Calculations on Cd2Ag3CuGe2S4Se4 (C2) with PBEsol+D3 (remark: doubtful: it includes the strain energy of another functional's geometry) yield an energy of mixing from Cu2CdGeS2Se2 and Ag2CdGeS2Se2 in the Fmm2 structure of 0.112 meV/atom.